1. Si_Al near the a-Al₂O₃/a-SiO₂ interface, 1.7 Å deep in the a-Al₂O₃ layer measured from interface 2, bonded to 4 O: hybrid DFT (HSE06) (remark: one site in one model; a metastable level; the glass itself may hold the carrier; includes a wider rearrangement of the stack; not converged with the cell's size; this method missed its lab check; includes rebonding) energy of the vertical 0 → +1 charge transition level measured from the valence band edge of amorphous Al₂O₃ 2.29 eV, Franck-Condon relaxation energy in charge state +1 after the vertical transition from 0 2.92 eV, total mass-weighted displacement, +1/0 5.4 amu^½ Å